Simulation summary

O vacancy near the interfaces of HfO2 over SiO2 on Si(110), 0.5 Å into the amorphous SiO2 from interface 1, the upper (110) face of Si against SiO2, total charge 0, reaction: Si-Si + H2O → Si-OH + H-Si by r²SCAN (remark: one path at one site in one model; not checked against measurements) → energy change from the isolated neutral site and gaseous H2O to the initial state -0.17 eV, final-state energy relative to the isolated neutral site and gas-phase H2O -0.83 eV
gaseous InMe2(SiH3), name: dimethyl(silyl)indium by binary-encounter-Bethe (BEB) theory on G0W0 levels//ωB97X-D3(BJ) (remark: not checked against measurements) → total electron-impact ionization cross section at 70 eV 16.1 Å², total electron-impact ionization cross section at 100 eV 15.4 Å², total electron-impact ionization cross section at 200 eV 12.0 Å², total electron-impact ionization cross section at 500 eV 7.00 Å², total electron-impact ionization cross section at 1000 eV 4.26 Å²
amorphous Al2O3 with a surface OH density of 7.2 nm⁻², band of the bend of OH bonded to two Al (the 4th highest in wavenumber of 4 such; one mode per cell) at the reacting site after the step O-H* + HfCl4 → O-HfCl3* + HCl, in-plane cell area of 1.1 nm² by PBEsol (remark: not checked against measurements; one small patch, and a learned potential made the glass; other bonds also changed, which the equation doesn't show; the product may have lower forms) → out-of-plane IR intensity per cell 3.0 km/mol
rock-salt PbSe (Fm-3m), Ta on Pb's site by DD-RSH-CAM (remark: a further charge may be stable; this method missed its lab check) → highest stable charge q 3 e, lowest thermodynamically stable charge state 0.00 e
cleavage of the Si–Sn bond by aqueous HF2⁻ in the SiH2(OH)-SnH3 cluster model of SiGeSn, 3 additional explicit water molecules, 1 M etchant, associative mechanism by ωB97M-V/SMD//B3LYP-D4 (remark: this method missed its lab check) → electronic energy of the pre-reaction complex with respect to the separated reactants -34.9 kJ/mol, Eel(INT1, adduct) − Eel(separated reactants) -30.5 kJ/mol, TS2 electronic energy (Si-Sn bond breaks, vs. free reactants) -33.7 kJ/mol, electronic energy of the second intermediate (bond cleaved, new group on the central atom) relative to the separated reactants -67.2 kJ/mol, relative electronic energy of TS3 (Si-F bond formation with one H transfer) vs. separated reactants -52.2 kJ/mol, electronic energy of the third intermediate, bond-cleaved species carrying a new group on the central atom, measured from the separated reactants -76.5 kJ/mol
monoclinic hafnia (P2_1/c, #14), F-La pair (F_O–La_Hf), charge 0, on the O site with 3 Hf at 2.04 to 2.14 Å, atom: F with 2 Hf at 2.17 Å, 1 La at 2.46 Å and 6 O at 2.62 to 2.75 Å, part of the defect by r²SCAN → ground-state q_Bader(F) -0.79 e
polar Pca2₁ phase of Hf0.5Zr0.5O2 with 9.38 cat.% Al and 9.38 cat.% V, zero stress, single Hf13Zr13Al3V3O64 SQS, single domain, axis 1 ∥ long axis, axis 3 ∥ P (fluorite reference) by PBEsol (remark: not checked against measurements; functionals disagree widely) → stress-form piezoelectric constant (e33) -0.40 C/m²
amorphous MgSiO3 with one added Mo atom, charge 0 e, most stable site in each amorphous cell, cell-averaged by HSE06 on r2SCAN geometries (remark: not checked against measurements; a learned potential made the glass) → solution energy with a gas-phase Mo atom as reference -1.24 eV
amorphous In-Ga-Zn oxide (In:Ga:Zn = 1:1:2), In atom (with a share of the trapped electrons; neighbours O at 2.11 and 2.16 Å; nearest metal Ga at 3.18 Å; 2.97 Å from the defect) at interstitial H (charge -1; as a hydroxyl; nearest metals Ga at 2.3 Å, Zn at 2.4 Å, In at 3.0 Å, Ga at 3.1 Å and In at 3.1 Å) by HSE06 on r2SCAN geometries (remark: such values missed their lab check, which had only other elements; a learned potential made the glass; it may ionize in a larger cell; metals trap two of the electrons, and in HSE06 such forms are almost never as stable as charge +1; the sign means little, as η is near 1) → C_Q(¹¹⁵In) 438 MHz, asymmetry parameter η of the electric field gradient tensor 0.95
elementary step SiH2Cl2* → SiHCl2* + H* on the Co/Si-terminated CoSi(100) surface precovered by 0.6 iPr-dad nm⁻², 1.56 nm² cell, iPr-dad: 1,4-diisopropyl-1,4-diazabutadiene by r2SCAN+rVV10//rev-vdW-DF2 (remark: the same calculation in rev-vdW-DF2 missed its lab check on clean surfaces' barriers; the slab's lower magnetic state isn't used; the clean surface's value is doubtful; the clean surface's cell may differ in width) → transition-state energy relative to that on the clean surface, both referenced to the gas phase -0.26 eV
Si dangling bond back-bonded to three N atoms near the Si3N4/GaN(1-100) interface, 4.5 Å into the amorphous Si3N4 from interface 1, total charge 0, reaction: Si• + H2 → Si-H + H by LC-ωPBE (remark: one path at one site in one model; the released atom ends up bonded, not free; not checked against measurements) → ETS − EIS 0.53 eV
α-cristobalite SiO2(101) with 4.9 single silanols per nm², O atom (in CH3AlClO3; bonded to 2 O) of the adsorbed product of the step O-AlMeCl* + O3 → O-AlCl(CH2-OOOH)* (earlier: AlMe2Cl monomer binds at O-H and loses Me as CH4), coverage 0.61 per nm² by r2SCAN+rVV10 (remark: the product may have lower forms) → minimum bond distance r_min(O–O) 1.41 Å, longest O-O bond distance 1.47 Å, height along the surface normal, measured from the adsorbate-free slab's topmost heavy atom 2.4 Å
reaction of F⁻(aq) with the low-k SiOCH model cluster Si(CH3)(OH)2-OSiH3 that breaks the Si–O bond, 2 additional explicit water molecules, 1 M etchant, associative mechanism by ωB97M-V/SMD//B3LYP-D4 (remark: this method missed its lab check) → overall free-energy barrier ΔG‡ (25 °C, largest climb from the reactants or any earlier minimum) 47.7 kJ/mol, log10 of the reaction rate per bond in 1/s from the Eyring equation at 25 °C with 1 M etchant 4.4, log10 k_Eyring (second order, per bond, k in L mol⁻¹ s⁻¹, dilute limit, 25 °C) 4.4
aluminum nitride, Be-C pair (Be_Al–C_N), charge +1, spin 1/2, about Cs symmetry, nucleus: N with 1 C at 1.53 Å, 1 Be at 1.68 Å and 2 Al at 2.02 Å, 1.53 Å from the atom with the most spin by HSE06 (remark: this charge is never the stable one) → ¹⁴N isotropic hyperfine coupling constant 2.81 MHz, nitrogen-14 anisotropic hyperfine parameter (A∥ − a)/2 6.68 MHz, ¹⁴N nuclear quadrupole coupling constant 4.20 MHz, ηQ 0.50, integrated spin magnetization in the atom's Voronoi volume 0.118 electrons, spin-up minus spin-down s occupation in the atom's PAW sphere 0.002 electrons
clean La2O3(0001) (hexagonal polymorph), etch step COF2(g) → COF (on 1 La and 1 O) + F (on 3 La), with the surface's La-O formed (COF2 breaking its C-F bond), simulation cell of 1.20 nm² by rev-vdW-DF2//r2SCAN+rVV10 (remark: not checked against measurements; the path starts from an adduct; the saddle covers only a later part of the step) → activation barrier relative to the adsorbed reactants 0.03 eV, ETS (relative to separated reactants) -1.72 eV
free-standing 2H-phase MoTe2 monolayer with one Te atom replaced by NH2 by rev-vdW-DF2 (remark: such values missed their lab check) → (+1/0) donor level above the valence band 0.73 eV, (+1/0) donor level below the conduction band 0.38 eV, (+1/0) charge transition level relative to the vacuum level -4.35 eV